Calculated properties

[DFT-PBEsol] amorphous SiO2 with 4.1 OH/nm², band of the antisymmetric C-H stretch of CH3 bonded to N (mixed with the symmetric C-H stretch of CH3 bonded to C; the lower in wavenumber of 2 such; one mode per cell) at the reacting site after the step O-H* + (O)2Hf(NEtMe)2* → (O)3Hf(NEtMe)* + HNEtMe (earlier: Hf(NEtMe)4 binds at O-H and loses NEtMe as HNEtMe, then the grafted group loses NEtMe as HNEtMe to another O-H), lateral cell size 1.5 nm² (remark: not checked against measurements; one small patch, and a learned potential made the glass; the product may have lower forms; rough, from few k-points): infrared intensity per cell, sum of the two in-plane polarizations = 13 km/mol
[DFT-PBEsol] hydroxyl-covered (0001) face of alpha-Al2O3 with 15.3 bridged OH groups/nm², band of the Al-O stretch of OH bonded to two Al (mixed with the bend of OH bonded to two Al; the lower in wavenumber of 2 such; one mode per cell) at the reacting site after the step O-H* + Hf(MeCp)2Me(OMe) → O-Hf(MeCp)2(OMe)* + CH4, lateral cell size 1.4 nm² (remark: not checked against measurements; the product may have lower forms; less sure, as it couples to atoms that were held; rough, from few k-points): infrared intensity per cell, sum of the two in-plane polarizations = 170 km/mol